When Zn3As2O6 (space group Pbam) is calculated with r2SCAN, the electron self-trapping energy is 0.48 eV, the separation between the self-trapped electron level and the bottom of the conduction band is 2.49 eV and the depth of the self-trapped electron level on Zn is 0.00 eV.